Calculated properties

DLPNO-CCSD(T)/CBS//B3LYP-D4 plus ωB97M-V/SMD solvation predicts that hydrolysis of the Si–O bond in the SiO2 cluster model Si(OSiH3)F2-OSiH3 by H2O in aqueous solution (cluster-continuum, 1 added explicit waters, pure H2O, addition–elimination via an adduct) (remark: this method missed its lab check) has a Gibbs energy of the reactant complex relative to the separated reactants (25 °C) of 24.3 kJ/mol, a Gibbs energy of the first transition state relative to the separated reactants (Si-O forms, 25 °C) of 43.7 kJ/mol, a Gibbs energy of the first intermediate relative to the separated reactants (adduct, 25 °C) of 41.9 kJ/mol, a Gibbs energy of the second transition state relative to the separated reactants (2 H transfers, 25 °C) of 84.6 kJ/mol, a Gibbs energy of the second intermediate relative to the separated reactants (adduct, 25 °C) of 53.9 kJ/mol and a Gibbs energy of the third transition state relative to the separated reactants (Si-O breaks, 25 °C) of 54.3 kJ/mol.